1. silanol-terminated SiO₂ (α-cristobalite, (101) face) with 4.9 single ≡Si–OH sites per nm², Si atom (in C4H12NSi; bonded to N and 2 C, and to O of the surface) of the adsorbed product of the step O-H* + SiMe2(NMe2)2 → O-SiMe2(NMe2)* + HNMe2, coverage 0.61 per nm²: r2SCAN ΔSCF on r2SCAN+rVV10 geometries (remark: not checked against measurements; the product may have lower forms) Si 2p3/2 XPS peak shift in binding energy, referenced to the Si site bonded to 2 N and 2 C in SiMe2(NMe2)2 gas 1.09 eV, initial-state part of the Si 2p3/2 shift (relative to Si bonded to 2 N and 2 C in gaseous SiMe2(NMe2)2) 1.51 eV, final-state (screening) part of the Si 2p3/2 shift (relative to Si bonded to 2 N and 2 C in gaseous SiMe2(NMe2)2) -0.42 eV